{"compound": "monoclinic HfO2", "space_group": "P21/c, no. 14", "system": "O vacancy neighboring Ca on the Hf site", "method": "HSE06", "remark": "the host may rearrange around Ca_Hf–v_O(+2); a lower state of Ca_Hf–v_O(+2) may be missing", "net spin magnetic moment ms at defect charge +2 [Bohr magnetons]": 0}